| Formula | System | Functional | Remark | Result |
|---|---|---|---|---|
| Pca2₁ Hf0.5Zr0.5O2 with 3.12% Ba on cation sites, compensated by vacancies on 1.56% of O sites | (001) film, equibiaxial strain -3%, one SQS realization (Zr16Hf15BaO63), lowest unconstrained path found for polarization switching in 32 f.u. | HSE06 on r2SCAN+rVV10 geometries | - | calculated band gap Eg (at the transition state) 5.36 eV |
| adsorbate-free Ni(111) | surface Ni atom (bonded to H and 9 Ni, and to C of the adsorbate; level with the adsorbate-free surface's top heavy atom; one of 2 alike) beside the adsorbed product of the step ZnEt2 → ZnEt* + Et*, θ = 1.20 nm⁻² | RPBE ΔSCF on r2SCAN+rVV10 geometries | its lab check passed, but had no case like this; the product may have lower forms; about the mean of a spin-split line | binding energy offset of the nickel 2p3/2 photoemission peak from the substrate's own peak -0.16 eV |